Crystal, Case, Functional, Remark, ¹¹⁵In quadrupolar coupling constant C_Q [MHz], Electric field gradient asymmetry parameter
a-InGaZnO4, "In atom (bonded to 6 O; 2.89 Å from the defect) at interstitial H (charge +1; as a hydroxyl; nearest metals Zn at 2.4 Å, In at 2.7 Å, In at 2.9 Å, Zn at 2.9 Å and In at 2.9 Å)", DFT-r2SCAN, "such values missed their lab check, which had only other elements; a learned potential made the glass; includes a lasting rearrangement of the glass", 188, 0.48